Calculated properties

r²SCAN+SOC run on ZrRhPdAu (Pmmm, #47) finished: formation energy from the elements = -0.78 eV/atom
HSE06 run on Hg5S4Te (R3m, #160) (remark: doubtful: it includes the strain energy of another functional's geometry) finished: formation energy from the elements = -0.20 eV/atom
PBEsol run on HfV2PtS8 (C2/m, #12) finished: formation energy from the elements = -0.87 eV/atom
LDA run on LiBiH6 (P312, #149) finished: formation energy from the elements = 0.28 eV/atom
optB88-vdW run on YInGa2N4 (I-4) finished: formation energy from the elements = -0.70 eV/atom
r²SCAN+D3(BJ)-ATM run on Ag2In2Se3Te (C2, #5) finished: formation energy from the elements = -0.47 eV/atom
r²SCAN-L run on LaAu5 (P4/mmm, #123) finished: formation energy from the elements = -0.36 eV/atom
HSE06 run on Ti2GeO6 (P-31m, #162) finished: formation energy from the elements = -2.56 eV/atom
PBEsol run on HfSi2GeO8 (Immm, #71) finished: formation energy from the elements = -2.56 eV/atom
PET-OMat-S (machine-learned potential) run on HfGaSi (Imma, #74) finished: formation energy from the elements = -0.19 eV/atom
PBEsol run on RbAlIn2I6 (R3, #146) finished: formation energy from the elements = -0.84 eV/atom
PBEsol run on HfTi2Fe6Sn3 (Immm, #71) finished: formation energy from the elements = -0.33 eV/atom
GAM run on InSc2AlSb4 (R3m, #160) finished: formation energy from the elements = 0.08 eV/atom
MS1 run on zinc aluminum selenide (I-42m, #121) finished: formation energy from the elements = -0.88 eV/atom
LDA run on Ni2SnO4 (Fd-3m, #227) (remark: not the ground state; doubtful: it includes the strain energy of another functional's geometry) finished: formation energy from the elements = -1.17 eV/atom
optB88-vdW run on MgHgZnSe3 (Pmm2, #25) (remark: doubtful: it includes the strain energy of another functional's geometry) finished: formation energy from the elements = -0.71 eV/atom
PBEsol run on ScAu5Si (P4/mmm, #123) finished: formation energy from the elements = -0.35 eV/atom
r2SCAN run on Ag2CdZrTe4 (I-42m, #121) finished: formation energy from the elements = -0.47 eV/atom
LDA run on Zr3Rh2AuAl3 (P-62m) finished: formation energy from the elements = -0.80 eV/atom
PBEsol run on Mg2HfTiAg8 (Immm, #71) finished: formation energy from the elements = -0.12 eV/atom
PBEsol run on Rh2ZnSi (P4/mmm) finished: formation energy from the elements = -0.72 eV/atom
r²SCAN+rVV10 run on RbFeSe2 (C2/c, #15) (remark: doubtful: it includes the strain energy of another functional's geometry) finished: formation energy from the elements = -0.92 eV/atom
SevenNet-0 (machine-learned potential) run on RbCsI2O6 (Pm, #6) finished: formation energy from the elements = -1.04 eV/atom
LDA run on Y4PdZn (P4/mmm) finished: formation energy from the elements = -0.39 eV/atom